{"formula": "C₇H₆Bi₂", "sg": "P2₁, No. 4", "xc": "rVV10", "lowest Γ-point phonon frequency excluding acoustic modes (imaginary reported as negative) [cm-1]": 13.43}
{"formula": "Ga3AlSe3S", "sg": "P3m1", "xc": "r²SCAN+rVV10", "cell volume per atom [Å3/atom]": 23.8}